Calculated properties

- a-InGaZnO<sub>4</sub> at a low density of 5.53 g/cm³, O atom (neighbours Ga at 1.82 Å (which has 4 O), In at 2.04 Å (5 O), In at 2.26 Å (4 O); 3.21 Å from the defect) at an O vacancy (charge 0; the missing O was bonded to 2 In and 1 Ga; nearest metals In at 1.9 Å, In at 2.0 Å, Ga at 2.9 Å, Zn at 3.9 Å and Zn at 4.0 Å): HSE06 on r²SCAN geometries (remark: such values missed their lab check; a learned potential made the glass) nuclear quadrupole coupling constant C_Q of ¹⁷O 4.59 MHz, η (EFG) 0.30